Calculated properties

GaAl2P3 (Cc) / PBE / formation energy from the elements: -0.6 eV/atom